Within PET-OMAD-S (machine-learned potential), SrCu2Sb2 (100) [P4/nmm] (6.8 Å slab) is found to have an E_surf of 0.6 J/m^2.
ordered Sc0.6Ga0.4N [I4/mmm] was studied in r2SCAN, where its volume equals 11 Å³/atom.
A free-standing 2D crystal of orthorhombic CrI2 (2 monolayers) was studied in PBE+U, where its net spin moment equals 1.3 μ_B/atom.
In3Ga3As4PSb [Pm] was studied in PET-OMat-S (machine-learned potential), where its VRH shear modulus G equals 28.85 GPa, its Hill-averaged Young's modulus equals 73.04 GPa, its maximum zone-centre phonon frequency ω_max of the modelled cell equals 304.1 cm-1, its enthalpy of mixing ΔH_mix from the Pm end members In3Ga3As5Sb and In3Ga3P5Sb equals 3.382 meV/atom, its polycrystalline Poisson's ratio ν (Hill average) equals 0.266 and its H_V (empirical estimate) equals 4.356 GPa.